Calculated properties

Crystal & System & Method & Remark & Result \\
\hline
unmodified α-MoO₃(010) surface & ligand transfer O* + MoF6 → O-MoF5* + F*, which hands F to a top Mo atom (originally bonded to 6 O), 1.29 nm² cell & rev-vdW-DF2//r²SCAN+rVV10 & not checked against measurements; a higher saddle may lie on the way; a lower path may exist; the slab may be too thin & intrinsic barrier from the adsorbed state 1.08 eV; transition state energy with respect to the separated reactants 0.85 eV; activation barrier in the reverse direction 0.38 eV; max_(i<j) (Ej − Ei) along the reaction path 1.08 eV \\
4H-SiC(0001̄) with H on all other sites & reaction SiCl4(g) → SiCl3* + Cl* (dissociative adsorption) at two neighbouring top atoms (bare C and bare C), 0.98 nm² cell & r²SCAN+rVV10 & this method missed its lab check on barriers; a spin crossing wasn't calculated & forward reaction barrier from the adsorbed state 1.14 eV; ETS relative to separated reactants 0.74 eV; ΔE‡_rev 3.24 eV; ΔE‡_overall, largest rise from any state to a subsequent one 1.14 eV \\